Computed values

We ran r²SCAN on an In atom (bonded to 6 O; 2.60 Å from the defect) at an O vacancy holding two H (charge +2; as one H on metal and a hydroxyl; the missing O was bonded to 2 Ga and 2 Zn; nearest metals Ga at 1.8 Å, Ga at 1.9 Å, Zn at 2.6 Å, Zn at 3.4 Å and Zn at 3.6 Å) in low-density amorphous InGaZnO4 (5.24 g/cm³) (remark: such values missed their lab check, which had only other elements; a learned potential made the glass; includes a lasting rearrangement of the glass) and found that its C_Q (e²qQ/h) of ¹¹⁵In is -172 MHz and its EFG tensor asymmetry is 0.41.

When the reaction HfCl4 → HfCl3* + Cl* at a full inhibitor layer of 3-hexyne (bound by hexyne → C6H9* + H*; 2.6 per nm²), less one molecule per cell, on bare C54-TiSi2(001) (1.57 nm² cell) is calculated with optB88-vdW//r2SCAN+rVV10 (remark: not checked against measurements; the slab has a lower form), the reaction energy before product desorption, relative to the separated reactants is -2.70 eV.

When cobalt at an interstitial site in In3AlAs4 in #215 (an ordered alloy) is calculated with HSE (remark: a lower state may be missing; a charge may not be stable; unreliable, as a larger cell changes the relaxation energy greatly; this method missed its lab check on levels), the Franck-Condon shift dFC for capture of an electron by a center of charge +2 is 0.15 eV and the mean phonon energy Eph for capture of an electron by the +2 charge state is 24 meV.

When H migration by the interstitial mechanism in BN in F-43m (path: the lowest for long-range travel, charge -1) is calculated with r²SCAN (remark: not checked against measurements), the migration energy Em at ΔV/V0 = -1.5% (hydrostatic) is 1.454 eV, the migration energy Em at ΔV/V0 = +1.5% (hydrostatic) is 1.305 eV, the lowest migration barrier over all orientations under -2% biaxial strain in the (001) plane is 1.377 eV, the lowest migration barrier over all orientations under +2% biaxial strain in the (001) plane is 1.134 eV, the migration energy at -1% strain under uniaxial stress along [110], most favorable orientation is 1.296 eV and the migration energy at +1% strain under uniaxial stress along [110], most favorable orientation is 1.181 eV.

When gaseous MgClI (name: chloroiodomagnesium) is calculated with binary-encounter-Bethe (BEB) theory on Hartree-Fock orbitals with an ωB97M-V threshold (remark: not checked against measurements), the total ionization cross section at an incident electron energy of 10 eV is 0.0367 Å², the total ionization cross section at an incident electron energy of 12 eV is 0.961 Å², the total ionization cross section at an incident electron energy of 15 eV is 3.19 Å², the total ionization cross section at an incident electron energy of 20 eV is 6.23 Å², the total ionization cross section at an incident electron energy of 30 eV is 9.43 Å² and the total ionization cross section at an incident electron energy of 50 eV is 11.2 Å².

We ran r2SCAN + T-matrix and Boltzmann transport on silicon at an interstitial site in diamond-cubic Ge (charge +2, no free-carrier scattering) (remark: this method missed its lab check on dopants that give free carriers) and found that its phonon thermal conductivity at room temperature and a defect density of 1 × 10¹⁷ cm⁻³ is 60.3 W m⁻¹ K⁻¹, its phononic thermal conductivity at room temperature with 1 × 10¹⁸ defects per cubic centimeter is 59.8 W m⁻¹ K⁻¹, its κph (T = 300 K, n_def = 1 × 10¹⁹ cm⁻³) is 55.9 W m⁻¹ K⁻¹, its lattice thermal conductivity at room temperature for a defect concentration of 1 × 10²⁰ cm⁻³ is 41.2 W m⁻¹ K⁻¹ and its lattice thermal conductivity at room temperature for a defect concentration of 1 × 10²¹ cm⁻³ is 22.6 W m⁻¹ K⁻¹.

When the aqueous reaction H3PO4 + Sc(OH)2(OSc(OH)2(H2O))(H2O) → Sc(OH)2(OP(O)(OH)2)(H2O) + Sc(OH)3(H2O) (undissociated molecules at 1 mol/L in pure water, no explicit solvent) is calculated with ωB97M-V/C-PCM//B3LYP-D4 (remark: checked against only a few measurements), the reaction Gibbs energy ΔrG at 25 °C is -10.4 kJ mol⁻¹.

When a Ga atom (bonded to 4 O at 1.86 to 1.88 Å) in amorphous In-Ga-Zn-O (In:Ga:Zn = 1:3:6) (defect-free, quenched sample 4) is calculated with LAK on r2SCAN geometries (remark: such values missed their lab check; a learned potential made the glass), the ⁷¹Ga C_Q is -8.4 MHz.

When the reaction O-Hf(NEtMe)3* → O-Hf(NEtMe)(NMeCHMe)* + HNEtMe (hydrogen transfer between ligands; following O-H* + Hf(NEtMe)4 → O-Hf(NEtMe)3* + HNEtMe; the grafted Hf is bonded to one O and one OH of the surface) on SiO2(101) surface (α-cristobalite) bearing 4.9 OH/nm² as single silanols (1.63 nm² cell) is calculated with ωB97M-V//r2SCAN+rVV10 (remark: not checked against measurements; other bonds change too), the ΔE‡_rev (adsorbed products) is 1.04 eV and the overall activation energy, largest rise from any state to a later one, with desorption included is 1.95 eV.

When O3* → O2* + O* on Rh(111) precovered with 9.9 O/nm² (1.01 nm² cell) is calculated with r2SCAN+rVV10//rev-vdW-DF2 (remark: the same calculation in rev-vdW-DF2 missed its lab check on clean surfaces' barriers; the layer rearranges into a higher form than its reference, and a lower one may exist; it may split as it lands; the saddle has no imaginary mode on a rigid slab; the search may have missed a lower arrangement of the layer; the slab's lower magnetic state isn't used), the energy barrier for the surface reaction from the adsorbed initial state is 0.40 eV.

We ran DD-r2SCAN on a zirconium-on-hafnium substitution paired with hydrogen at an interstitial site in baddeleyite-type HfO2 (net spin 1 μB at charge 0 and 0 μB at charge -1, in a metastable form at charge 0) (remark: one charge is never the lowest (negative U); the host also self-traps holes; such values missed their lab check) and found that its emission linewidth at 0 K for hole capture by the -1 charge state is 0.59 eV.

When the reaction Mo(CH2CHCH2)Cp(CO)2* + O* → Mo(CH2CHCH2)Cp(CO)* + CO2* on Mo(110) is calculated with harmonic transition-state theory on rev-vdW-DF2 (remark: this method missed its lab check on barriers), the log10 of the forward rate constant in site⁻¹ s⁻¹ at 200 °C and unit coverages is -6.7, the log10 of the forward rate constant in site⁻¹ s⁻¹ at 300 °C and unit coverages is -3.2, the log10 of the forward rate constant in site⁻¹ s⁻¹ at 400 °C and unit coverages is -0.7 and the log10 of the reverse rate constant in s⁻¹ at 300 °C, per site at unit coverages is 9.5.